First-principles data

According to PBEsol, TiBiSc₂O₆ (R3) (remark: doubtful) has a unit cell dimension c of 14.31 Å.